{"compound": "Ca6SnSiO2", "space_group": "P4/mmm", "method": "MACE-MPA-0 (machine-learned potential)", "energy of mixing from Ca3SnO and Ca3SiO in the Pm-3m structure [meV/atom]": 0.421}